Calculated properties

1. W2SSe3 (Pmc21): r2SCAN+D3(BJ) a-axis length 3.266 Å, b 5.653 Å, lattice constant c 12.95 Å, density 8.845 g/cc, average nearest-neighbour interatomic distance 2.467 Å, average spacing between adjacent layers 6.475 Å